r2SCAN+rVV10 gives the reaction O-H* + HfCl4 → O-HfCl3* + HCl at a full inhibitor layer of 1,2,4-triazole (bound by triazole + OH* → C2H2N3* + H2O; 3.4 per nm²), less one molecule per cell, on amorphous SiO2 with 4.1 OH per nm² (1.45 nm² cell) (remark: one patch of a glass that a learned potential made; the slab has a lower form) an interatomic distance between the reacting hydrogen and chlorine atoms at the transition state of 1.76 Å, an interatomic distance between the reacting hafnium and oxygen atoms at the transition state of 2.35 Å, an interatomic distance between the reacting oxygen and hydrogen atoms at the transition state of 1.04 Å and an interatomic distance between the reacting hafnium and chlorine atoms at the transition state of 3.36 Å. r2SCAN+rVV10 predicts that the reaction O-H* + HfCl4 → O-HfCl3* + HCl at a full inhibitor layer of acetylacetone (enol) (bound by Hacac + OH* → C5H7O2* + H2O; 3.0 per nm²), less one molecule per cell, on hydroxylated monoclinic ZrO2(-111) facet bearing 4.5 bridging OH groups per square nanometer (1.33 nm² supercell) (remark: the reference layer relaxed to a lower form) has an interatomic distance between the reacting hydrogen and chlorine atoms at the transition state of 1.86 Å, an interatomic distance between the reacting hafnium and oxygen atoms at the transition state of 2.16 Å, an interatomic distance between the reacting oxygen and hydrogen atoms at the transition state of 1.01 Å and an interatomic distance between the reacting hafnium and chlorine atoms at the transition state of 3.18 Å. r2SCAN+rVV10 predicts that the reaction [C4H3N]H* + HfCl4 → [C4H3N]HfCl3* + HCl at a full inhibitor layer of pyrrole (bound by pyrrole → C4H4N* + ½ H2; 4.7 per nm²) on pristine W(110) (1.48 nm² supercell) has an interatomic distance between the reacting hydrogen and chlorine atoms at the transition state of 2.16 Å, an interatomic distance between the reacting hafnium and nitrogen atoms at the transition state of 2.25 Å, an interatomic distance between the reacting nitrogen and hydrogen atoms at the transition state of 1.36 Å and an interatomic distance between the reacting hafnium and chlorine atoms at the transition state of 2.49 Å. r2SCAN+rVV10 predicts that the reaction O-H* + MoO2Cl2 → O-MoO2Cl* + HCl at a full inhibitor layer of ethanethiol (bound by EtSH + OH* → C2H5S* + H2O; 4.5 per nm²), less one molecule per cell, on amorphous Al2O3 with 7.2 OH per nm² (1.11 nm² cell) (remark: one patch of a glass that a learned potential made; the slab has a lower form) has an interatomic distance between the reacting hydrogen and chlorine atoms at the transition state of 1.52 Å, an interatomic distance between the reacting molybdenum and oxygen atoms at the transition state of 1.93 Å, an interatomic distance between the reacting oxygen and hydrogen atoms at the transition state of 1.23 Å and an interatomic distance between the reacting molybdenum and chlorine atoms at the transition state of 3.08 Å. r2SCAN+rVV10 predicts that the reaction O-H* + TiCl4 → O-TiCl3* + HCl at a full inhibitor layer of aniline (bound by aniline + OH* → C6H6N* + H2O; 2.7 per nm²) on amorphous TiO2 surface bearing 4.1 OH groups per nm² (1.46 nm² supercell) (remark: one patch of a glass that a learned potential made) has an interatomic distance between the reacting hydrogen and chlorine atoms at the transition state of 1.30 Å, an interatomic distance between the reacting titanium and oxygen atoms at the transition state of 1.95 Å, an interatomic distance between the reacting oxygen and hydrogen atoms at the transition state of 2.23 Å and an interatomic distance between the reacting titanium and chlorine atoms at the transition state of 3.38 Å. r2SCAN+rVV10 gives the reaction O-H* + MoCl5 → O-MoCl4* + HCl at a full inhibitor layer of acetic acid (bound by AcOH + OH* → C2H3O2* + H2O; 5.6 per nm²), less one molecule per cell, on Cu2O(100) with 5.6 bridging OH per nm² (a model of copper's native oxide) (1.43 nm² cell) (remark: an unconfirmed saddle) an interatomic distance between the reacting hydrogen and chlorine atoms at the transition state of 1.39 Å, an interatomic distance between the reacting molybdenum and oxygen atoms at the transition state of 1.97 Å, an interatomic distance between the reacting oxygen and hydrogen atoms at the transition state of 1.55 Å and an interatomic distance between the reacting molybdenum and chlorine atoms at the transition state of 2.57 Å. r2SCAN+rVV10 gives the reaction [C5H6O2]H* + MoCl5 → [C5H6O2]MoCl4* + HCl at a full inhibitor layer of acetylacetone (enol) (bound by Hacac → C5H7O2* + ½ H2; 2.4 per nm²) on pristine Pt(111) (1.67 nm² supercell) an interatomic distance between the reacting hydrogen and chlorine atoms at the transition state of 1.36 Å, an interatomic distance between the reacting molybdenum and oxygen atoms at the transition state of 2.50 Å, an interatomic distance between the reacting oxygen and hydrogen atoms at the transition state of 1.64 Å and an interatomic distance between the reacting molybdenum and chlorine atoms at the transition state of 2.69 Å. r2SCAN+rVV10 gives the reaction [C2H3O2]H* + HfCl4 → [C2H3O2]HfCl3* + HCl at a full inhibitor layer of acetic acid (bound by AcOH + OH* → C2H3O2* + H2O; 3.9 per nm²) on amorphous Ta2O5 surface bearing 4.7 OH groups per nm² (1.27 nm² supercell) (remark: an unconfirmed saddle; one patch of a glass that a learned potential made; the slab has a lower form) an interatomic distance between the reacting hydrogen and chlorine atoms at the transition state of 1.46 Å, an interatomic distance between the reacting hafnium and oxygen atoms at the transition state of 2.25 Å, an interatomic distance between the reacting oxygen and hydrogen atoms at the transition state of 1.36 Å and an interatomic distance between the reacting hafnium and chlorine atoms at the transition state of 2.68 Å. r2SCAN+rVV10 predicts that the reaction O-H* + MoO2Cl2 → O-MoO2Cl* + HCl at a full inhibitor layer of (dimethylamino)trimethylsilane (bound by SiMe3(NMe2) + H* → SiC3H9* + C2H7N; 3.4 per nm²), less one molecule per cell, on OH- and H-passivated Si(100)-(2×1) with one of each on every dimer and the OH groups lined up on a single side of the row (1.18 nm² supercell) (remark: an unconfirmed saddle) has an interatomic distance between the reacting hydrogen and chlorine atoms at the transition state of 1.40 Å, an interatomic distance between the reacting molybdenum and oxygen atoms at the transition state of 2.00 Å, an interatomic distance between the reacting oxygen and hydrogen atoms at the transition state of 1.48 Å and an interatomic distance between the reacting molybdenum and chlorine atoms at the transition state of 2.68 Å. r2SCAN+rVV10 predicts that the reaction N-H* + MoO2Cl2 → N-MoO2Cl* + HCl at a full inhibitor layer of acetic acid (bound by AcOH + NH2* → C2H3O2* + NH3; 4.3 per nm²) on amorphous Si3N4 with 4.3 NH2 and 4.3 NH per nm² (1.16 nm² cell) (remark: one patch of a glass that a learned potential made; the slab has a lower form) has an interatomic distance between the reacting hydrogen and chlorine atoms at the transition state of 1.52 Å, an interatomic distance between the reacting molybdenum and nitrogen atoms at the transition state of 2.00 Å, an interatomic distance between the reacting nitrogen and hydrogen atoms at the transition state of 1.35 Å and an interatomic distance between the reacting molybdenum and chlorine atoms at the transition state of 2.97 Å. r2SCAN+rVV10 gives the reaction O-H* + MoO2Cl2 → O-MoO2Cl* + HCl at a full inhibitor layer of (dimethylamino)trimethylsilane (bound by SiMe3(NMe2) + H* → SiC3H9* + C2H7N; 2.7 per nm²), less one molecule per cell, on W native oxide, modeled as a-WO3 with 4.1 OH/nm² (1.46 nm² supercell) (remark: one patch of a glass that a learned potential made) an interatomic distance between the reacting hydrogen and chlorine atoms at the transition state of 1.44 Å, an interatomic distance between the reacting molybdenum and oxygen atoms at the transition state of 1.91 Å, an interatomic distance between the reacting oxygen and hydrogen atoms at the transition state of 1.31 Å and an interatomic distance between the reacting molybdenum and chlorine atoms at the transition state of 2.92 Å. r2SCAN+rVV10 predicts that the reaction O-H* + HfCl4 → O-HfCl3* + HCl at a full inhibitor layer of 3-hexyne (bound by hexyne + H* → C6H11*; 2.5 per nm²), less one molecule per cell, on amorphous HfO2 surface bearing 6.7 OH groups per nm² (1.19 nm² supercell) (remark: one patch of a glass that a learned potential made) has an interatomic distance between the reacting hydrogen and chlorine atoms at the transition state of 1.47 Å, an interatomic distance between the reacting hafnium and oxygen atoms at the transition state of 1.97 Å, a TS O–H distance (reacting, shortest of 3) of 0.97 Å, a rTS(O–H), longest of 3 reacting contacts of 4.31 Å and an interatomic distance between the reacting hafnium and chlorine atoms at the transition state of 3.06 Å.